formula & symmetry & system & method & result \\
\hline
Ba$_{2}$GePd$_{4}$Sb$_{3}$ & P-4m2 & - & r2SCAN meta-GGA & electrons per atom (filled shells, Ba 5p) 6.0; band centre from the Fermi level (filled shells, Ba 5p) -13.34 eV; electrons per atom (filled shells, Pd 4d) 9.4; band centre from the Fermi level (filled shells, Pd 4d) -3.14 eV; electrons per atom (filled shells, Ge 4s) 1.7; band centre from the Fermi level (filled shells, Ge 4s) -8.01 eV \\
Sr2PtRuO6 & C2/m & - & r2SCAN meta-GGA & states at the Fermi level 0.16 per eV per atom \\
Cu4OF5 & P2/c & - & r2SCAN+U & volume 11.5 Å³ per atom \\
intermetallic YPd$_{6}$Au$_{5}$ & Cmmm & - & r2SCAN meta-GGA & states at the Fermi level 0.25 per eV per atom \\
O$_{12}$P$_{3}$RbSn$_{2}$ & R-3 & - & r2SCAN meta-GGA & elastic constant (C15) 1.5 GPa \\
intermetallic V$_{5}$Mo$_{3}$ & P4/mmm & - & r2SCAN meta-GGA & interband ε2 (3 eV) 21; interband ε2 (5 eV) 14 \\
Ba4LuSbO8 & Cmmm & - & r2SCAN meta-GGA & theoretical least direct gap 3.71 eV; theoretical band gap with spin-orbit coupling 3.39 eV \\
TlCaBiF$_{6}$ (thallium calcium bismuth fluoride) & P-31c & - & r2SCAN meta-GGA & mean Bader charge (Tl) 0.91 e; mean Bader charge (Ca) 1.68 e; mean Bader charge (Bi) 2.23 e; mean Bader charge (F) -0.80 e \\
intermetallic Y$_{4}$GaAl & C2/c & - & r2SCAN meta-GGA & log moment slope with log volume -2.27; hydrostatic bulk modulus 41.5 GPa \\
Hf$_{3}$V$_{4}$P$_{4}$ (hafnium vanadium phosphide) & Immm & - & r2SCAN meta-GGA & absorption of a small sphere in water (400 to 700 nm) 14 μm²/μm³; absorption of a small sphere in water (700 to 1350 nm) 4.1 μm²/μm³ \\
BaSr$_{4}$Nb$_{5}$O$_{15}$ (barium strontium niobium oxide) & P4/mmm & - & r2SCAN meta-GGA & interband ε2 (3 eV) 0.66; interband ε2 (5 eV) 1.5 \\
BaBiAlS$_{4}$ (barium bismuth aluminum sulfide) & P2$_{1}$/m & - & r2SCAN+rVV10 & electron effective mass 0.86 electron masses \\
InZrS$_{2}$ (indium zirconium sulfide) & P-3m1 & - & r2SCAN meta-GGA & absorption of a small sphere in water (400 to 700 nm) 15 μm²/μm³; absorption of a small sphere in water (700 to 1350 nm) 13 μm²/μm³ \\
intermetallic Sr$_{2}$Pt & Fm-3m & - & r2SCAN meta-GGA & interband ε2 (3 eV) 2.3; interband ε2 (5 eV) 5.8 \\
intermetallic Tb$_{2}$Ni$_{2}$In & Cmmm & - & r2SCAN meta-GGA & elastic constant (C44) 44.0 GPa; elastic constant (C55) 50.1 GPa; elastic constant (C66) 58.0 GPa \\
intermetallic MgIn$_{3}$Ga & P-1 & - & r2SCAN meta-GGA & resistivity times mean free path along worst axis 15.4 ×10⁻¹⁶ Ω m² \\
KLuTa$_{6}$Cl$_{18}$ (potassium lutetium tantalum chloride) & R3 & - & r2SCAN meta-GGA & mean Bader basin volume (K) 23.2 Å³; mean Bader basin volume (Lu) 13.5 Å³; mean Bader basin volume (Ta) 13.8 Å³; mean Bader basin volume (Cl) 27.6 Å³ \\
TlPb$_{2}$YCl$_{8}$ (thallium lead yttrium chloride) & P2/m & - & r2SCAN+rVV10 & electrons per atom (filled shells, Tl 6s) 2.0; band centre from the valence band top (filled shells, Tl 6s) -2.73 eV; electrons per atom (filled shells, Tl 6p) 0.7; electrons per atom (filled shells, Pb 6s) 2.0; band centre from the valence band top (filled shells, Pb 6s) -6.26 eV; electrons per atom (filled shells, Pb 6p) 1.2 \\
intermetallic Y$_{5}$Sc$_{4}$Ir$_{4}$ & I4/m & - & r2SCAN meta-GGA & permittivity at 633 nm (ε1) 0.02; permittivity at 633 nm (ε2) 16 \\
K$_{2}$O$_{6}$Si$_{2}$Zn & C222$_{1}$ & - & r2SCAN meta-GGA & mean Bader basin volume (K) 19.7 Å³; mean Bader basin volume (Zn) 10.9 Å³; mean Bader basin volume (Si) 2.8 Å³; mean Bader basin volume (O) 16.8 Å³ \\
Ag$_{2}$F$_{7}$InMg weberite & - & - & r2SCAN meta-GGA & electron density of states mass 0.52 m_e; effective density of conduction states at 300 K 9.5e+18 per cm³; distance to the next conduction band 3.39 eV; hole mass 39 m_e; hole density of states mass 23 m_e; effective density of valence states at 300 K 2.8e+21 per cm³ \\
intermetallic BaAgAu$_{10}$ & Pmmm & - & r2SCAN meta-GGA & unscreened plasma energy of free electrons 4.80 eV; least unscreened plasma energy over polarisations 4.09 eV; plasmonic quality −ε1/ε2 at 633 nm 0.35; sunlight absorbed by an opaque piece 37 %; daylight through a 10 nm film 34 %; width of hyperbolic range 0.00 eV \\
TiVB$_{4}$ (titanium vanadium boride) & P6/mmm & - & r2SCAN meta-GGA & reflectance (450 nm) 51 %; reflectance (550 nm) 52 %; reflectance (633 nm) 51 %; reflectance (650 nm) 51 % \\
InAlCl$_{4}$ (indium aluminum chloride) & Pnma & - & r2SCAN+rVV10 & formation energy -1.61 eV per atom \\
Rb$_{2}$PuBr$_{6}$ (rubidium plutonium bromide) & P2$_{1}$/c & - & r2SCAN+U & band centre from the valence band top (filled shells, Br 4p) -1.17 eV \\
Ru$_{3}$B (ruthenium boride) & Cmcm & - & r2SCAN meta-GGA & bulk modulus 324 GPa \\
BaCuGeSi$_{2}$Sr & Fmmm & - & r2SCAN meta-GGA & unscreened plasma energy of free electrons 1.66 eV; least unscreened plasma energy over polarisations 1.25 eV; lowest plasmon 11.98 eV; sunlight absorbed by an opaque piece 59 %; daylight through a 10 nm film 30 %; width of hyperbolic range 0.00 eV \\
HfZr2P2 & P4/mbm & - & r2SCAN meta-GGA & interband ε2 (3 eV) 14; interband ε2 (5 eV) 10 \\
AuCl$_{6}$K$_{2}$Sb & P1 & 121Sb Mössbauer spectrum & r2SCAN+rVV10 & isomer shift against InSb (Sb) -9.55 mm/s; quadrupole coupling (Sb) -2.04 mm/s; field gradient Vzz (Sb) 4.64 ×10²¹ V/m²; field gradient's asymmetry (Sb) 0.83 \\
B$_{3}$Na$_{3}$O$_{9}$Y$_{2}$ & Amm2 & - & HSE06 hybrid DFT & theoretical band gap 5.65 eV \\
Pt & I4/mmm & - & r2SCAN meta-GGA & reflectance (450 nm) 75 %; reflectance (550 nm) 79 %; reflectance (633 nm) 83 %; reflectance (650 nm) 84 % \\
B$_{2}$C$_{2}$Gd & P4/mbm & - & r2SCAN meta-GGA & permittivity at 633 nm (ε1) 0.07; permittivity at 633 nm (ε2) 5.9 \\